| formula | space group | case | expt. | functional | result |
|---|---|---|---|---|---|
| Cd2MgS3 | P6_3mc | under 3 GPa pressure | - | r2SCAN meta-GGA | lattice parameter a 4.054 angstrom; c-axis length 19.75 angstrom; ρ_calc 4.080 g/cm3; average nearest-neighbor distance 2.460 angstrom; shortest bond length from S to its first coordination sphere 2.411 angstrom; distance from S to its farthest first-shell neighbor 2.515 angstrom |
| Sn2NiAg5 | Pmm2 | [100] axis strained uniaxially by -2% | - | DFT-LDA | lattice parameter a 4.474 angstrom; b lattice parameter 5.746 angstrom; c-axis length 5.152 angstrom; ρ_calc 10.47 g/cm3; average nearest-neighbor distance 2.750 angstrom; shortest bond length from Ni to its first coordination sphere 2.650 angstrom |
| Y4Al4Ge3Si | Amm2 | - | - | DFT (PBEsol) | lattice parameter a 11.43 angstrom; b lattice parameter 4.015 angstrom; c-axis length 10.29 angstrom; ρ_calc 4.992 g/cm3; average nearest-neighbor distance 2.754 angstrom; shortest bond length from Ge to its first coordination sphere 2.690 angstrom |
| chalcopyrite BeSiN2 | - | [001] axis strained uniaxially by +0.8% | unstrained BeSiN2 (wurtzite, P63mc): density = 3.24 g/cm³ (calculated from lattice parameters, X-ray) | DFT (PBEsol) | lattice parameter a 4.041 angstrom; c-axis length 8.195 angstrom; ρ_calc 3.231 g/cm3; average nearest-neighbor distance 1.754 angstrom; shortest bond length from Be to its first coordination sphere 1.767 angstrom; distance from Be to its farthest first-shell neighbor 1.767 angstrom |